Task: estimate the optPBE-vdW result for Ni3Ag2In in C2.
Answer: ΔEf 0.12 eV atom⁻¹

Task: estimate the WC result for Cu1 Ni3 O1 in Pm-3m, cubic.
Answer: V/N 10.3 Å3/atom

Q: What does r2SCAN+D3(BJ) give for ordered Cs2Rb2Zn0.5Hg0.5Bi2 in C2/m, monoclinic (under an applied pressure of 1.5 GPa)?
A: The conduction-band effective mass is 0.26 m0.

Task: estimate the PET-MAD-S 1.6 (machine-learned potential) result for Ca2 N4 Sr1 W1 in Pmn21, orthorhombic (remark: without LO-TO splitting).
Answer: highest-frequency Γ mode without LO–TO splitting 882 cm-1

Task: estimate the r2SCAN result for ordered Mg0.25Hg0.5Zn0.25Te in P-4m2, tetragonal.
Answer: ΔEf -0.49 eV atom⁻¹

Q: What does r2SCAN give for Ce2 Pt4 Sn3 Zn1 in P-4m2, tetragonal (-2.25% (110) biaxial strain) (remark: doubtful: the cells may be in different spin or electronic states, so their differences needn't come from the stated change)?
A: The density of states within about 0.2 eV of the Fermi energy is 1.810 states/eV per atom, the electron spin polarization in an energy window around EF is 71.13 % and the largest single-site spin moment (m_max) is 0.907 μB.

Q: What does r2SCAN give for MnFeHfSi2 in I-4m2?
A: The density of states within about 0.2 eV of the Fermi energy is 0.410 states/eV per atom, the electron spin polarization in an energy window around EF is 27.98 % and the largest single-site spin moment (m_max) is 2.774 μB.

Task: estimate the PBEsol result for Ag1 Al2 Co1 in Fm-3m, cubic (under an applied pressure of 2.5 GPa).
Answer: density of states within about 0.2 eV of the Fermi energy 0.558 states/eV per atom and Fermi-surface average of vF 5.371 10⁵ m/s

Q: What does WC give for Cr1 N5 Ti2 Zr2 in Cm, monoclinic (++− spin pattern)?
A: The total magnetic moment per atom is 0.07 μB/atom.

Task: estimate the r2SCAN result for Au3 La2 Pd2 in C2/m, monoclinic.
Answer: ΔEf -0.85 eV atom⁻¹

Q: What does r2SCAN+rVV10 give for a freestanding sheet of Cd1 O6 Sn5?
A: The computed E_gap is 1.74 eV.

Q: What does r2SCAN+D3(BJ) give for Al2 Ca2 Se5 in P-3m1, trigonal?
A: The conduction-band effective mass is 0.22 m0.